A neutral Si vacancy in SnSi3Ge4 (space group P-43m) (32-atom cell) was studied in DFT (LDA), where its average outward breathing displacement of the defect's nearest neighbours equals -0.272 Å and its largest displacement of a host atom equals 0.480 Å.
Neutral Va_{Al} (next to 3 Cu and 3 Ni) in Al6CoCu2Ni (space group P3m1, #156) (30-atom cell) was studied in DFT-PBEsol, where its average outward breathing displacement of the defect's nearest neighbours equals -0.070 Å and its largest displacement of a host atom equals 0.078 Å.
Neutral Zr_{Hf} in GeHfO8SiZr (space group I-4, #82) (48-atom cell) was studied in DFT-PBEsol, where its average outward breathing displacement of the defect's nearest neighbours equals 0.015 Å and its largest displacement of a host atom equals 0.017 Å.
Neutral Al_{Cu} in Al4CuMn (space group I422, #97) (24-atom cell) was studied in DFT-PBE, where its average outward breathing displacement of the defect's nearest neighbours equals 0.062 Å and its largest displacement of a host atom equals 0.150 Å.
Within DFT-PBEsol, neutral P_{As} (site 1 of 4) in AlAs4Ga4P (space group Cm, #8) (30-atom cell) is found to have an average outward breathing displacement of the defect's nearest neighbours of -0.064 Å and a largest displacement of a host atom of 0.065 Å.
A neutral Al-on-Ga antisite (next to 3 As and 1 Sb) in GaAl2AsSb2 (space group Pm) (24-atom cell) was studied in DFT-PBE, where its average outward breathing displacement of the defect's nearest neighbours equals -0.010 Å and its largest displacement of a host atom equals 0.013 Å.
Within DFT-PBE, neutral Va_{Al} (site 2 of 3) in Al3InO8Zn2 (space group Cm, #8) (28-atom cell) is found to have an average outward breathing displacement of the defect's nearest neighbours of 0.309 Å and a largest displacement of a host atom of 0.903 Å.
Within DFT-PBEsol, a neutral Al-on-Sb antisite (next to 3 Al and 1 Ga) in Ga2Al3As3Sb2 (space group P1) (30-atom cell) is found to have an average outward breathing displacement of the defect's nearest neighbours of -0.096 Å and a largest displacement of a host atom of 0.145 Å.
Within DFT (r2SCAN), neutral Va_{Ga} (site 3 of 4) in Al3As7Ga4 (space group R3m, #160) (56-atom cell) is found to have an average outward breathing displacement of the defect's nearest neighbours of -0.155 Å and a largest displacement of a host atom of 0.228 Å.
Neutral Va_{Te} in 2H-MoTe2 (under -2% of biaxial strain in the (0001) plane, 24-atom cell) was studied in rev-vdW-DF2, where its average outward breathing displacement of the defect's nearest neighbours equals -0.097 Å and its largest displacement of a host atom equals 0.123 Å.
Neutral Va_{C} (next to 3 Si and 1 V) in C4Si2VW (space group P3m1, #156) (32-atom cell) was studied in DFT-PBE, where its average outward breathing displacement of the defect's nearest neighbours equals -0.112 Å and its largest displacement of a host atom equals 0.267 Å.
Neutral Va_{Se} (site 3 of 3) in Cd2SSe3Zn2 (space group Pm, #6) (32-atom cell) was studied in DFT (r2SCAN), where its average outward breathing displacement of the defect's nearest neighbours equals -0.068 Å and its largest displacement of a host atom equals 0.967 Å.
Within DFT (r2SCAN), neutral Ta_{Hf} in HfSi6Ta2 (space group C222, #21) (36-atom cell) is found to have an average outward breathing displacement of the defect's nearest neighbours of -0.019 Å and a largest displacement of a host atom of 0.025 Å.
Within DFT-PBE, a neutral Ga-on-Al antisite in Ga2AlPAs2 (space group Imm2) (30-atom cell) is found to have an average outward breathing displacement of the defect's nearest neighbours of 0.007 Å and a largest displacement of a host atom of 0.010 Å.
Neutral Va_{Ga} (next to 1 As and 3 P) in As2Ga6P3Sb (space group P3m1, #156) (36-atom cell) was studied in DFT-PBE, where its average outward breathing displacement of the defect's nearest neighbours equals -0.145 Å and its largest displacement of a host atom equals 0.346 Å.
Neutral Ta_{Nb} (site 1 of 4) in HfN6Nb4Ta (space group Pm, #6) (24-atom cell) was studied in DFT (r2SCAN), where its average outward breathing displacement of the defect's nearest neighbours equals -0.016 Å and its largest displacement of a host atom equals 0.017 Å.